DFT results

| Crystal | Space group | Case | Theory | Remark | Ionization energy [eV] |
|---|---|---|---|---|---|
| Al3As2Sb | P63mc | (10-10) surface, 7.1 Å film | GGA-PBEsol | - | 4.84 |
| SrHI | - | S substituting for I in a sheet, 1 in 8 | HSE06 hybrid DFT | doubtful | 7.21 |
| Ga3PAs2 | - | slab cut parallel to the (010) plane, about 10 Å thick ({10-10} on the underlying hexagonal axes) | PBEsol+D3(BJ) | - | 4.87 |
| MgAl2Se4 (magnesium aluminum selenide) | R-3m | nanosheet, 1 layer | r2SCAN+D3(BJ) | - | 5.17 |